Computed values

Within HSE06, tetragonal Co₄AgRu₅ [No. 123] (under uniaxial strain of +2% in the [100] direction, other dimensions fixed) is found to have a calculated band-gap energy of 0.00 eV.

Within SCAN, orthorhombic ZrNb₃Si₂ [No. 42] (remark: doubtful: it includes the strain energy of another functional's geometry) is found to have a formation energy of -0.64 eV atom⁻¹.